First-principles data

LaBiFe$_2$O$_6$ (R3, #146) | r²SCAN | lattice constant a 5.576 Å | lattice constant c 13.61 Å
NbMo$_5$ (1 0 0) (P2/m, #10), 5.5 Å film | r²SCAN | density of states within about 0.2 eV of the Fermi level 1.075 states/eV per atom
Zn3Si2GeN6 (P31m) | PBE | lattice constant a 5.404 Å | lattice constant c 5.296 Å
nantokite (CuCl), (1 1 0) facet, 11.2 Å film | PBEsol | computed smallest direct gap 1.563 eV [measured: bulk CuCl (F-43m): band gap 3.3 eV]
Co, (111) surface slab, about 8 Å thick | RPBE | net magnetic moment 1.66 μB per atom
AgPb$_4$O$_4$Cl (P4/n, #85), two-dimensional structure, 1 layer | optB88-vdW | electron affinity 2.75 eV
Al (Fm-3m), (111) surface, 13.8 Å film | RPBE+D3 | surface energy 1.09 J/m² [measured: Al (fcc, Fm-3m): mean surface energy 1.169 J/m² (polycrystal, ultrasonic measurement)]
rocksalt InN (0 0 1), 7.0 Å film | r²SCAN | surface energy 0.99 J/m²
ScInO3 (R32) | PBE | mean electron effective mass 0.36 electron masses
beta-Si$_3$N$_4$ (0001), 7.3 Å film | HSE06@PBE | electron affinity 3.40 eV [measured: Si3N4 (amorphous): electron affinity 2.1 eV]
Ta$_2$Si (I4/mcm, #140) | vdW-DF-cx | density of states within about 0.4 eV of the Fermi level 0.594 states/eV per atom
Pt4S4Se3Te (P1), neutral Pt-on-S antisite (site 2 of 4), 24-atom cell, from the pure elements | SevenNet-l3i5 (machine-learned potential) (remark: doubtful: it includes the strain energy of another functional's geometry) | formation energy 0.85 eV